DFT results

| compound | symmetry | method | result |
|---|---|---|---|
| rhombohedral CeNp3Rb3S8 | R-3m, No. 166 | r2SCAN+rVV10 | density of states at the Fermi level with spin-orbit coupling 0.56 per eV per atom |
| orthorhombic Co2NbY2 | Immm, No. 71 | r2SCAN meta-GGA | shear modulus μ 32.6 GPa; E 87.5 GPa; Poisson's ratio 0.34; ρ 6.63 g cm⁻³; bulk modulus −V(∂P/∂V) 91.9 GPa; universal anisotropic index 1.4 |
| orthorhombic O6WY2 | P2_12_12_1, No. 19 | HSE06 hybrid DFT | calculated smallest direct gap 4.86 eV; calculated E_gap with SO coupling 4.76 eV |
| hexagonal Ga3RuZr2 | P6_3/mmc, No. 194 | r2SCAN meta-GGA | shear modulus μ 88.2 GPa; E 221 GPa; Poisson's ratio 0.26; ρ 8.17 g cm⁻³; bulk modulus −V(∂P/∂V) 150 GPa; universal anisotropic index 0.23 |
| trigonal AsNOPa2 | P3m1, No. 156 | HSE06 hybrid DFT | calculated smallest direct gap 0.37 eV |
| tetragonal Ca2Sn3 | P4/mbm, No. 127 | r2SCAN meta-GGA | ρλ along the worst axis 25.1 ×10⁻¹⁶ Ω m² |
| orthorhombic Ga2Mg | Pbam, No. 55 | r2SCAN meta-GGA | shear modulus μ 18.7 GPa; E 50.8 GPa; Poisson's ratio 0.36; ρ 4.91 g cm⁻³; bulk modulus −V(∂P/∂V) 61.2 GPa; universal anisotropic index 5.7 |
| orthorhombic BCrO4Sn | Pnma, No. 62 | r2SCAN+U | critical temperature for antiferromagnetic order 13 K; molecular-field ordering temperature 29 K; paramagnetic Curie–Weiss temperature -34 K; energy width of the spin-wave spectrum 4.5 meV; max. magnon speed 1.9 km s⁻¹; lowest magnon propagation speed 1.1 km s⁻¹ |